First-principles data

We ran r2SCAN+rVV10 on HfSe₂(0001) [P3̄m1] with an AlInAs₂(100) [P4̄m2] [zincblende (110)] overlayer and found that its interface separation energy is 0.23 J m⁻², its closest atomic contact across the interface is 3.31 angstrom and its interface dipole potential is -0.10 eV.